Computed values

Crystal & Space group & Theory & V/N [A^3/atom] \\
\hline
PtZn$_3$ & Cm, #8 & DFT (r2SCAN) & 14.4 \\
Ba$_2$Cu$_2$ThSe$_5$ & C2/m, #12 & DFT (r2SCAN) & 26.9 \\
Y$_{10}$HfN$_{12}$ & I4mm, #107 & DFT (r2SCAN) & 14.6 \\
Ca$_5$Cd$_3$O$_8$ & R$\bar{3}$m, #166 & r2SCAN+rVV10 & 13.3 \\